{"compound": "wurtzite AlN", "space_group": "P63mc", "system": "Ga on Al's site next to Ti on Al's site, charge 0, spin 1/2, about C1 symmetry, nucleus: Ti with 4 N at 1.96 to 2.05 Å, part of the defect and with the most spin", "method": "HSE06", "remark": "transition-metal guests' couplings missed their lab check; much of the isotropic part may be the PAW potential's error; the orbital term is left out, and may be large", "isotropic ⁴⁷Ti hyperfine coupling a [MHz]": 36.7}
{"compound": "rutile TiO2", "space_group": "P42/mnm", "system": "Ta on Ti's site, charge 0, spin 1/2, about C2v symmetry, nucleus: Ti with 6 O at 2.00 to 2.03 Å, with the most spin", "method": "PBEsol on HSE06 geometries", "remark": "hardly checked against measurements for such a metal; the defect's images may have set the spin's place; much of the isotropic part may be the PAW potential's error; the orbital term is left out, and may be large", "isotropic ⁴⁷Ti hyperfine coupling a [MHz]": 11.7}
{"compound": "tetragonal SrTiO3", "space_group": "I4/mcm", "system": "Cr on Ti's site, charge 0, spin 1, about C1 symmetry, nucleus: Ti with 6 O at 1.87 to 2.06 Å, 3.86 Å from the atom with the most spin, mean of 2 alike", "method": "DD-PBE0 on HSE06 geometries", "remark": "hardly checked against measurements for such a metal; some of the distortion may be the host's own", "isotropic ⁴⁷Ti hyperfine coupling a [MHz]": 0.88, "axial ⁴⁷Ti hyperfine coupling b (A∥ = a + 2b) [MHz]": 0.03}